formula & symmetry & functional & computed electronic band gap [eV] \\
\hline
Cu2Al2SeTe3 & Cm & DFT-PBEsol & 0.25 \\